DFT results

| compound | space group | case | functional | remark | computed band-gap energy [eV] | experimental value |
|---|---|---|---|---|---|---|
| FeSc2Si2 | Immm | - | vdW-DF-cx | - | 0.00 | - |
| NbCo4Ge6 | I-42m | - | GGA-PBEsol | - | 0.00 | - |
| Au2HgSiSeTe3 | P1 | on the lattice of Ag2HgSiSeTe3 | GGA-PBEsol | - | 0.23 | - |
| tetragonal BaO2 | I4/mmm | - | HSE06 hybrid DFT | - | 3.80 | - |
| ScAl2Ga6 | P6/mmm | - | WC | - | 0.00 | - |
| V8CrTa | C2/m | - | r2SCAN meta-GGA | - | 0.00 | - |
| Sc4P2Se3 | C2/m | - | GGA-PBEsol | - | 0.16 | - |
| CuGe2P3 | Cc | - | revM11 | - | 4.70 | CuGe2P3 (phase not stated): band gap = 0.9 eV (298 K) |
| YSc2InC | P4/mmm | - | GGA-PBEsol | - | 0.00 | - |
| FeCo4Pt6Zn | Pmm2 | - | HSE06 hybrid DFT | doubtful: the cell isn't fully relaxed | 0.00 | - |
| Ag4Au4Al | Cm | +2% biaxial strain in the (001) plane, other dimensions held | r2SCAN meta-GGA | - | 0.00 | - |
| graphite (carbon) | P6_3/mmc | +1.5% shear strain between [11-20] and [0001] | HSE06 hybrid DFT | - | 0.00 | unstrained C (graphite, P63/mmc): band gap = 0.0 eV (0 K) |